Calculated properties

compound  space group  method  result
ordered SnAs0.5P0.5  R-3m, #166  r2SCAN  mean Bader atomic volume of tin 20.7 Å³; mean Bader atomic volume of arsenic 25.2 Å³; mean Bader atomic volume of phosphorus 23.6 Å³
NaLaSiS4  P2_1, #4  r2SCAN  mean Bader atomic volume of sodium 10.6 Å³; mean Bader atomic volume of lanthanum 20.9 Å³; mean Bader atomic volume of silicon 5.4 Å³; mean Bader atomic volume of sulfur 33.2 Å³